ωB97M-V//PBE0-D3(BJ) in PySCF predicts that the gas-phase reaction SiH3CH3 → SiHCH3 + H2 (remark: not checked against measurements) has a ΔH_rxn at 298 K of 233.7 kJ mol⁻¹.
PBE0-D3(BJ)//ωB97X-D3(BJ) predicts that the protolysis reaction MoCl4(g) + CH3CH(CH3)OH(g) → Mo(CH3CH(CH3)O)Cl3(g) + HCl(g) (remark: the same calculation in ωB97M-V missed its lab check on transition metals' reaction enthalpies) has a heat of reaction ΔH at 298 K of 6.6 kJ mol⁻¹.